DFT results

- the reaction SiHCl3* → SiHCl2* + Cl* on Co/Si-terminated CoSi(100) precovered with 4.3 PF3 per nm², 1.17 nm² cell: rev-vdW-DF2 (remark: this method missed its lab check on clean surfaces' barriers; the saddle has no imaginary mode on a rigid slab; an earlier saddle may be higher) E$_{a}$,rev (from separately adsorbed products) 1.79 eV, TS energy vs. gas-phase reactant 0.70 eV
- CHNH$_{2}$(a) → CHNH(a) + H(a) on the Al-terminated (10-11) face of Ni$_{2}$Al$_{3}$: harmonic transition-state theory on rev-vdW-DF2 (remark: this method missed its lab check on barriers) lg(k$_{fwd}$/s⁻¹) at 200 °C 4.0, lg(k$_{fwd}$/s⁻¹) at 300 °C 5.7, lg(k$_{fwd}$/s⁻¹) at 400 °C 6.8, log10 of the backward rate constant in site⁻¹ s⁻¹ at 300 °C and unit coverages -2.9
- dissociation of adsorbed TiI$_{2}$ into adsorbed TiI and I on the Si/Ti-terminated Ti$_{5}$Si$_{3}$(0001) surface: RPBE//rev-vdW-DF2 E$_{a}$ from the adsorbed reactant 0.08 eV
- process that consumes Ni(CO)$_{4}$(g) and 2 SiH$_{3}$Cl(g) to deposit NiSi(s) and evolve SiH$_{2}$Cl$_{2}$(g), 4 CO(g) and 2 H$_{2}$(g): ωB97M-V with measured sublimation enthalpies and rev-vdW-DF2's formation energy of the solid (remark: this method missed its lab check) heat of reaction at 298 K (ΔH) -0.50 eV